Computed values

LaRhCuSn₂ intermetallic (space group P4/nmm) by DFT (r2SCAN) -> calculated density 8.26 g/cm^3
chromium tungsten sulfide (CrW₃S₈) (space group P6̄m2) by r2SCAN+rVV10 -> calculated density 6.64 g/cm^3
barium palladium phosphide (BaPd₅P₂) (space group Immm) by DFT (r2SCAN) -> calculated density 8.48 g/cm^3
copper ruthenium oxide (CuRuO₄) (space group I4₁/a) by r2SCAN+rVV10 -> calculated density 5.65 g/cm^3
Sr₂LaRh₄Sn₃ intermetallic (space group P4̄m2) by DFT (r2SCAN) -> calculated density 7.63 g/cm^3
tantalum tungsten oxide (TaWO₄) (space group Cmmm) by r2SCAN+U -> calculated density 9.88 g/cm^3
strontium cobalt osmium oxide (Sr₂CoOsO₆) (space group P1̄) by r2SCAN+U -> calculated density 7.03 g/cm^3
barium yttrium molybdenum oxide (Ba₂YMoO₆) (space group C2/m) by r2SCAN+U -> calculated density 6.20 g/cm^3
Sr₂NiIr₃Sn₄ intermetallic (space group P4̄m2) by DFT (r2SCAN) -> calculated density 9.65 g/cm^3
Sc2HfZr5 (space group I4mm) by DFT (r2SCAN) -> calculated density 6.40 g/cm^3
WMo2Se6 (space group P3m1) by r2SCAN+rVV10 -> calculated density 7.37 g/cm^3
titanium platinum oxide (Ti₃PtO) (space group I4/mcm) by DFT (r2SCAN) -> calculated density 8.67 g/cm^3, incompressibility K 192 GPa, compressional wave velocity 5.48 km/s, shear wave velocity 2.40 km/s, Debye sound velocity vD 2.71 km/s, T_Debye 338 K
SrPdGaGe2 (space group I-4m2) by DFT (r2SCAN) -> calculated density 6.74 g/cm^3
YPd6P4 (space group P-6m2) by DFT (r2SCAN) (remark: elastically unstable) -> calculated density 8.30 g/cm^3
AuP₂O₆ (space group C2/c) by DFT (r2SCAN) (remark: elastically unstable) -> calculated density 4.55 g/cm^3
K₂NiFe(CN)₆ (space group Fm3̄m) by DFT (r2SCAN) -> calculated density 2.21 g/cm^3